First-principles data

| crystal | case | functional | remark | local magnetic moment on the Au atom in charge state +2, within its PAW sphere [Bohr magnetons] |
|---|---|---|---|---|
| cubic Sc2O3 | Au interstitial defect | r²SCAN | the spin is unsure; a lower state may be missing | 0.39 |